DFT results

When gaseous Cu(NH3)⁻ (singlet, in loosely held pieces, anion of: amminecopper) is calculated with ωB97X-D3(BJ), the R_Cu–N is 3.669 Å.
We ran ωB97X-D3(BJ) on the gas-phase ligand exchange Cu(iPr-amd) + Al(N(CH3)2)3 → Cu(N(CH3)2) + Al(N(CH3)2)2(iPr-amd) (iPr-amd: N,N'-diisopropylacetamidinate) and found that its Cu-N distance (new bond, first product) is 1.83 Å, its Mayer's bond order for the new copper-nitrogen bond in the first-listed product is 0.94, its Hirshfeld charge q(Cu) in the first product is 0.36 e, its Al–N internuclear separation for the new bond in the second-listed product is 1.94 Å, its MBO of the newly formed Al–N bond in product 2 is 1.38 and its Al Hirshfeld charge (product 2) is 0.49 e.